Formula; Case; Theory; Remark; Electric quadrupole coupling constant C_Q of the O-17 nucleus [MHz]
low-density a-InGaZnO₄ model with ρ = 5.53 g·cm⁻³; "O atom (bonded to 1 In and 2 Ga; 2.74 Å from the defect) at interstitial H (charge -1; as a hydroxyl; nearest metals Ga at 2.3 Å, Ga at 2.4 Å, Ga at 3.0 Å, Ga at 3.0 Å and Ga at 3.1 Å)"; HSE06 on r2SCAN geometries; "such values missed their lab check; a learned potential made the glass; metals trap two of the electrons, and in HSE06 such forms are almost never as stable as charge +1; includes a lasting rearrangement of the glass"; 5.45